Computed values

InAlTe2 in I4/mcm by r2SCAN+rVV10 → volume 30.3 Å³/atom
monoclinic TiNb3N6 in P2_1/m by DFT (r2SCAN) → bulk modulus 317 GPa
tetragonal Mg2SnO4 in P4_122, point defect V(O) (q = 0) by DFT (r2SCAN) → change of the net moment by a vacancy 0.00 μB
Ba12Lu22AgInO48 in P1 by DFT (r2SCAN) → formation energy -3.36 eV/atom
tetragonal LiAlGe2P4 in I-4 by DFT (r2SCAN) → density 3.12 g/cm³, energy above competing phases 18 meV/atom, cohesive energy 3.67 eV/atom
trigonal RbBaHf6N9 in P312, point defect He(i) by DFT (r2SCAN) → binding energy of one added He atom -0.12 eV, volume that one added He atom takes up 0.6 Å³, change of the cell's net moment with one He atom added 0.00 μB
orthorhombic Ba2ZnNiO5 in Amm2 by r2SCAN+U → formation energy -2.01 eV/atom
Li2Sc6Sb3Te6 in C2/m by DFT (r2SCAN) → bulk modulus 38 GPa
cubic Ti8Fe8Co15 in F-43m by DFT (r2SCAN) → largest atomic moment 3.13 μB, magnetisation 1.26 T, size of the spin polarisation at Fermi level 37 %, lead of parallel spins over the best other order 40 meV per magnetic atom
Al2SiO4F2 in Pnma by DFT (r2SCAN) → electronic permittivity by r2SCAN 2.58
triclinic SrCeGd11Cu3O24 in P1, (01-1) surface plane by DFT (r2SCAN) → surface energy 0.82 J/m2
tetragonal La4Sb2O in I4/mmm, (112) surface plane by RPBE → adsorption energy of whole N2 in RPBE -1.52 eV